formula, system, theory, remark, "energy change from the bare film (per H2O taken up, negative if favorable) [eV]"
"freestanding HfO₂ membrane with (101) faces and 8 cation layers, derived from the polar oIII polymorph (Pca2_1)", "polarization along c, H₂O adsorbed on both sides, 4 per side per 36 Å² surface cell", r2SCAN+rVV10, this method missed its lab check; includes the effect of the field from its faces' net charge; it may have no barrier to the lower form; only metastable, -1.508
a free-standing (011) film of 8 cation layers cut from non-polar orthorhombic (Pbcn) ZrO2, "indexed on a 5.0 × 5.6 × 5.2 Å cell, with 2 H2O taken up on each face per 38 Å² cell", r2SCAN+rVV10, "this method missed its lab check; the Pbcn crystal isn't quite a minimum; it may have no barrier to the lower form; rough, as the bare film leaves this phase; only metastable", -1.640